{"compound": "(0 1 0)-oriented ordered Sn₀.₅Ge₀.₅O₂ surface", "space_group": "Cmmm, orthorhombic", "system": "6.6 Å film", "method": "DFT (PBE)", "ionization potential [eV]": 7.7}
{"compound": "diamond cubic Si", "space_group": "Fd-3m, cubic", "experiment": "longitudinal speed of sound 8.98 km/s (cubic, 0 K), transverse speed of sound 5.84 km/s, Debye temperature 658 K (value at 0 K)", "method": "GFN1-xTB (tight binding)", "longitudinal speed of sound in a polycrystal [km/s]": 8.319, "transverse speed of sound in a polycrystal [km/s]": 4.711, "elastic Debye temperature [K]": 556.8}
{"compound": "Cu₃Co₃FeNb", "space_group": "P-4m2, tetragonal", "method": "DFT (PBE)", "density of states within about 0.4 eV of the Fermi level [states/eV per atom]": 0.762, "spin polarisation near the Fermi level [%]": -49.56, "largest spin moment on one atom [μB]": 2.833}
{"compound": "AlBiS₃", "space_group": "P3m1, trigonal", "system": "2D slab, 3 layers", "method": "PBE+D4", "remark": "doubtful", "ionization potential [eV]": 3.7}